Simulation summary

According to r²SCAN+U, AgW(PO4)2 in C2/m has a stiffness coefficient c46 of 12.6 GPa.
According to r²SCAN, CaMgPd2In4 in Amm2 has a stiffness coefficient c44 of 23.3 GPa, a stiffness coefficient c55 of 32.1 GPa and a stiffness coefficient c66 of 47.5 GPa.